DFT results

Formula	Case	Theory	Remark	Result
cubic In2O3	interstitial nickel (Ni_i)	HSE06	a lower state may be missing; less sure for a partly filled d or f shell; a charge may not be stable; the carriers may be the host's own; the host's gap may be too narrow; this method missed its lab check	transition level ε(+3/+2) measured from the VBM 0.01 eV; transition level ε(+3/+2) measured down from the CBM 2.60 eV
Σ89 (13 3 0)[001] symmetric tilt grain boundary in bcc Mo	-	r2SCAN + Landauer transport	this method missed its lab check	resistance-area product 0.739 fΩ m²; average reflection probability R 47.7 %; Landauer conductance divided by cross-sectional area 0.6453 ×10¹⁵ S/m²